Calculated properties

compound & symmetry & system & theory & remark & result & observed \\
\hline
rhombohedral Ba3In4O9 & R-3 & - & MACE-MPA-0 (machine-learned potential) & - & frequency of the lowest Γ-point optical mode (negative values denote imaginary frequencies) -92.40 cm^-1 & - \\
tetragonal Ag2CuRu & I-4m2 & - & DFT (PBEsol) & - & volume 14.7 Å³/atom & - \\
tetragonal Au5InP & P4/mmm & - & DFT-LDA & - & electronic density of states near the Fermi level (within about 0.2 eV) 0.361 states/eV per atom & - \\
monoclinic ordered HgSi0.5Ge0.5Te & Pm & - & HSE06 hybrid DFT & doubtful: it includes the strain energy of another functional's geometry & E_mix (ref. HgGeTe and HgSiTe, both P3m1) 3.461 meV atom⁻¹ & - \\
HfCoZn & Cmcm & - & SevenNet-l3i5 (machine-learned potential) & - & frequency of the lowest Γ-point optical mode (negative values denote imaginary frequencies) 89.16 cm^-1 & - \\
trigonal CaRh2O6 & P-31m & - & r2SCAN meta-GGA & - & magnetic moment 0.44 Bohr magnetons per atom & - \\
tetragonal CsAgMgTe2 & I-4m2 & -1.5% uniaxial strain parallel to [100] & PBEsol+D3(BJ)-ATM & - & static dielectric constant κ 10.0 & - \\
hexagonal KInO2 & P6_3/mmc & ε_biax = +2% in the (11-20) plane, all other strains zero & r2SCAN+D4 & - & strain energy 8.021 meV atom⁻¹; direction-averaged in-plane stress σ_ip (positive for tension) 4.261 GPa & - \\
SnHg2ZnTe4 & R3m & - & r2SCAN meta-GGA & without LO-TO splitting & top zone-centre optical mode 162 cm^-1 & - \\
Y2InGaSe & Cm & - & HISS & - & calculated VBM–CBM gap 0.00 eV & - \\
orthorhombic HfIrSi2 & Pmn2_1 & - & TM & - & electronic density of states near the Fermi level (within about 0.2 eV) 0.399 states/eV per atom & - \\
zinc-blende BeO & - & - & DFT (PBEsol) & - & bulk modulus B 217 GPa & BeO (wurtzite, P63mc): bulk modulus = 220.1 GPa \\
In3GaP2Sb2 & R3m & - & DFT (PBEsol) & without LO-TO splitting & top zone-centre optical mode 335 cm^-1 & - \\
HgCN2 & R-3m & - & PBEsol0 & - & frequency of the lowest Γ-point optical mode (negative values denote imaginary frequencies) 138.0 cm^-1 & - \\
L12 ZrPt3 & - & biaxial ε_∥ = +1.5%, (001) plane & DFT (PBEsol) & without LO-TO splitting & top zone-centre optical mode 174 cm^-1 & - \\
tetragonal Hf3Zn & P4/mmm & - & DFT (PBEsol) & - & bulk modulus B 116 GPa & - \\
trigonal Cd5ZnSe3Te3 & P3m1 & - & Stillinger-Weber (force field) & - & bulk modulus B 49 GPa & - \\
tetragonal Ca2AuSn & P4/mmm & - & PET-OMAD-S (machine-learned potential) & without LO-TO splitting & top zone-centre optical mode 185 cm^-1 & - \\
Hf2WAu & P4/mmm & - & PET-OMat-S (machine-learned potential) & - & E_f -0.29 eV per atom & - \\
tetragonal Hg3SnSeTe3 & P4/mmm & - & r2SCAN meta-GGA & - & crystallographic density D_x 8.738 g cm⁻³; average nearest-neighbor distance 2.920 Å; unit cell dimension a 4.323 Å; cell parameter along the c axis 12.02 Å; avg. NN distance at the Hg site (6 neighbors) 3.031 Å & - \\
tetragonal Mg4PdSn & I422 & - & HSE06 hybrid DFT & - & bulk modulus B 58 GPa & - \\
rhombohedral ordered SnS1.75Se0.25 & R3m & - & DFT-LDA & - & effective mass of electrons 0.39 m0 & - \\
rhombohedral Pt6SnPb5 & R32 & biaxial ε_∥ = -1.5%, (0001) plane & r2SCAN+SOC & - & calculated VBM–CBM gap 0.00 eV & - \\
monoclinic Zn2PbSeS3 & Cm & - & r2SCAN meta-GGA & - & effective mass of electrons 0.17 m0 & - \\